Calculated properties

orthorhombic strontium bismuth tantalum oxide (space group No. 36), point defect Ir(Sr) by r2SCAN meta-GGA → distance from the Ir atom to its nearest neighbour, O (charge +3) 1.93 Å, displacement of the Ir atom from the lattice site (charge +3) 1.02 Å, distance from the Ir atom to its nearest neighbour, O (charge +2) 1.97 Å, displacement of the Ir atom from the lattice site (charge +2) 0.81 Å, distance from the Ir atom to its nearest neighbour, O (charge +1) 1.96 Å, displacement of the Ir atom from the lattice site (charge +1) 1.08 Å
alpha-gallium sesquioxide, point defect Ir(Ga) by HSE06 hybrid DFT → distance from the Ir atom to its nearest neighbour, O (charge +3) 1.87 Å, displacement of the Ir atom from the lattice site (charge +3) 0.15 Å, distance from the Ir atom to its nearest neighbour, O (charge +2) 1.86 Å, displacement of the Ir atom from the lattice site (charge +2) 0.15 Å, distance from the Ir atom to its nearest neighbour, O (charge +1) 1.97 Å, displacement of the Ir atom from the lattice site (charge +1) 0.13 Å